formula & symmetry & case & functional & volume [Å³/atom] \\
\hline
Rh3Ni3Ru2Al8 & P4/mmm & P4/mmm order with 83% unlike pairs & DFT-PBEsol & 13 \\